Q: What does r²SCAN give for orthorhombic Cr1 Hf1 Nb1 (space group Imma)?
A: The Neel temperature is 587 K, the mean field temperature is 1110 K, the Curie Weiss temperature is -1070 K, the magnon bandwidth is 447 meV, the fastest magnon speed is 150 km/s and the slowest magnon speed is 83 km/s.

Q: What does r²SCAN give for ScZrMnSi2 (space group C2/m) (remark: With all its spins parallel, the crystal lies 100 meV per spin above this order in r2SCAN, which is far more than in the model. So its spins don't follow the model, and none of these values can be relied on)?
A: The Neel temperature is 520 K, the mean field temperature is 738 K, the Curie Weiss temperature is 499 K, the magnon bandwidth is 202 meV and the fastest magnon speed is 23 km/s.

Task: estimate the r²SCAN result for tetragonal Pd2 Pt1 Ti3 (space group P4/mmm).
Answer: Neel temperature 108 K, Curie Weiss temperature 231 K and fastest magnon speed 5.9 km/s

Task: estimate the r2SCAN+U result for EuZrS3 (space group Pnma).
Answer: Neel temperature 2.9 K, mean field temperature 3.8 K, Curie Weiss temperature -1.5 K, magnon bandwidth 0.41 meV, fastest magnon speed 0.15 km/s and slowest magnon speed 0.07 km/s